Calculations on a surface W atom (bonded to H, O and 10 W; 1.2 Å below the adsorbate-free surface's top heavy atom; one of 2 alike) beside the adsorbed product of the step H2 → H* + H* (H2 dissociates at a bond to H) on W(110), with half a layer of O in threefold hollows (2×1) (coverage 0.88 per nm²) with r2SCAN+rVV10 (remark: the product may have lower forms) yield a d(W–H) of 1.86 Å, a d(W–O) of 2.06 Å, a smallest bonded W–W distance of 2.66 Å and a longest W–W bond length of 3.21 Å.